According to DFT-HSE06, a regular O atom near the interface of Si4O5N2 on Si(001) (0.6 Å into the Si from interface 2, total charge +1, reaction: H in a bond of the channel → H on the interface's O) (remark: one path at one site in one model; an end point may not be fully relaxed; more than one step, with one saddle converged; the path dips below its end; not checked against measurements) has a backward barrier of 1.55 eV.

According to r2SCAN+rVV10, the band of the free N-H stretch of weakly hydrogen-bonded NH2 bonded to Si (one mode per cell) at the reacting site before the step N-HfCl2(NH2)* + NH3 → N-HfCl(NH2)2* + HCl (earlier: HfCl4 binds at N-H and loses Cl as HCl, then NH3 replaces the grafted group's Cl with NH2, releasing HCl) on β-Si3N4(0001) functionalized with NH2 at 6.0/nm² and NH at 6.0/nm² (cell covering 1.5 square nanometres) (remark: such values missed their lab check in r2SCAN+rVV10; rough for a hydrogen-bonded group) has a band position with Morse anharmonic correction of 3390 cm^-1.

At the optB88-vdW//rev-vdW-DF2 level, Co(Me-amd)2 adsorbed on Si-terminated CoSi2(111) precovered with 8.1 H per nm² (1.49 nm² cell, Me-amd: N,N'-dimethylacetamidinate) (remark: the same calculation in rev-vdW-DF2 missed its lab check on clean surfaces; it may split as it lands; the layer has a lower arrangement that the search missed) shows an adsorption energy E_ads (negative = bound) of -4.50 eV.

According to r2SCAN with HSE06 band edges, rhenium incorporated on the aluminum sublattice (Re(Al)) in Al3GaP4 (space group P-43m, cubic) (alloy with an ordered atomic arrangement) (remark: spin-orbit coupling matters here, and is left out; less sure for a partly filled d or f shell) has a (+/2+) charge transition level above the VBM of 0.33 eV, a (+/2+) charge transition level below the CBM of 1.98 eV, a (0/+) charge transition level above the VBM of 0.94 eV, a (0/+) charge transition level below the CBM of 1.36 eV, a (-/0) charge transition level above the VBM of 2.15 eV and a (-/0) charge transition level below the CBM of 0.16 eV.